Computed values

pristine hexagonal La2O3(0001), surface O atom (bonded to 4 La; 0.9 Å below the adsorbate-free surface's top heavy atom) beside reacted SiMe3Cl (split into C3H9Si (on O) and Cl (on La)), coverage 0.83 × 10¹⁴ cm⁻²
functional: r2SCAN on r2SCAN+rVV10 geometries
remark: other products may be lower
atoms-in-molecules (AIM) charge on O in the ground state: -1.35 e

α-cristobalite SiO2(101) slab bearing 4.9 single silanols (≡Si-OH) per square nanometer of surface, band of the antisymmetric deformation of CH3 bonded to C (6 modes per cell) at the reacting site after the step O-H* + Hf(OEt)4 → O-Hf(OEt)3* + EtOH, in-plane cell area of 1.6 nm²
functional: r2SCAN+rVV10
remark: such values missed their lab check in r2SCAN+rVV10; the product may have lower forms
ω_harm (lowest mode of the band): 1465 cm-1
highest harmonic normal-mode frequency within the band: 1481 cm-1

Sn–N bond scission by H3PO4(aq) in the SnF3-NHSn(OH)3 cluster model of an oxidized Sn nitride surface, extra explicit waters: 3, etchant: 1 M, path: new group binds to the metal first
functional: LC-ωPBE-D3(BJ)/SMD//B3LYP-D4
remark: this method missed its lab check; includes the metal's uptake of water; the metal may hold too few waters; forms with a further bridge, which can be much lower, were left out
relative Gibbs energy of the pre-reactive complex (25 °C, separated reactants as zero): -167.3 kJ mol⁻¹
G(TS1) − G(separated reactants) for Sn–O formation at 25 °C: -139.3 kJ mol⁻¹
G_rel of the intermediate after coordination of a new non-water ligand to the metal and before bond cleavage (25 °C, reference: separated reactants): -186.3 kJ mol⁻¹
Gibbs free energy of TS2 (Sn–N bond cleavage) relative to the separated reactants at 25 °C: -88.2 kJ mol⁻¹
Gibbs free energy of the product complex relative to the separated reactants at 25 °C: -202.8 kJ mol⁻¹

bare TiN(100), Si atom (in Cl2Si; bonded to 2 Cl, and to N and Ti of the surface) of the adsorbed product of the step SiCl3* → SiCl2* + Cl* (earlier: Si2Cl6 dissociates at its bond to SiCl3; SiCl3 = trichlorosilyl), coverage 0.86 per nm²
functional: r2SCAN ΔSCF on r2SCAN+rVV10 geometries
remark: its lab check passed, but had no case like this; the program warned about the relaxation's electronic state; the product may have lower forms
BE(Si 2p3/2) relative to the Fermi edge with single-line experimental calibration: 101.14 eV

diamond cubic Si (Fd-3m), Te on Si's site next to interstitial O, net spin 0 μB at charge +2 and 1 μB at charge +1
functional: hybrid DFT (HSE06)
remark: such values missed their lab check
emission linewidth at 0 K for electron capture by the +2 charge state: 0.06 eV
emission FWHM at 0 K for hole capture in charge state +1: 0.07 eV

bare GaAs(001)c(4×4)α slab, reaction Ga(C2H5)3(g) → Ga(C2H5)2* + C2H5* (dissociative adsorption; Ga(C2H5)2 goes to the As atom and C2H5 to the Ga atom) at the two atoms of one dimer (bare Ga and bare As), middle dimer of the dimer group, 1.28 nm² slab cell
functional: r2SCAN+rVV10
remark: this method missed its lab check on barriers; no saddle was found; the barrier from the intact adsorbed state is unknown
activation energy from the start of the reaction path: 0.00 eV

interstitial H in amorphous Al-Sn-Zn-O with an Al:Sn:Zn atomic ratio of 1:2:4
functional: hybrid DFT (HSE06)
remark: a learned potential made the glass; not checked against measurements
site-to-site standard deviation of the minimum single-hop proton migration barrier to another O, q = +1: 0.24 eV

4H-silicon carbide, point defect Zn_Si, polytype 4H, h site of the Si sublattice, defect charge -1, spin moment 1 μ_B, 1×10²⁰ defects per cm³, excluding scattering by free carriers
functional: HSE06 (partly with r2SCAN force constants) + T-matrix and Boltzmann transport
remark: the same calculation in r2SCAN missed its lab check on dopants that give free carriers; the defect's scattering is probably a little low; leaves out scattering by the defect's spin or reorientation; rough, as its electronic state depends on the k-points
average rate of phonon scattering by defects at 2 THz: 0.51 ns⁻¹
average rate of phonon scattering by defects at 3 THz: 3.8 ns⁻¹
average rate of phonon scattering by defects at 4 THz: 33 ns⁻¹
average rate of phonon scattering by defects at 6 THz: 200 ns⁻¹
average rate of phonon scattering by defects at 8 THz: 96 ns⁻¹
average rate of phonon scattering by defects at 12 THz: 110 ns⁻¹